Simulation summary

| formula | case | functional | remark | per-cell infrared absorption intensity for light polarized normal to the surface [km/mol] |
|---|---|---|---|---|
| α-cristobalite SiO$_{2}$(101) surface with 4.9 single silanol groups per nm² | band of the symmetric Hf-Cl stretch of Cl bonded to Hf (one mode per cell) at the reacting site after the step Zn-O-H* + HfCl4 → Zn-O-HfCl3* + HCl (earlier: ZnMe2 binds at O-H and loses Me as CH4, then H2O replaces the grafted group's Me with OH, releasing CH4), lateral cell size 1.6 nm² | r2SCAN+rVV10 | not checked against measurements; the product may have lower forms; less sure, as it couples to atoms that were held | 0.6 |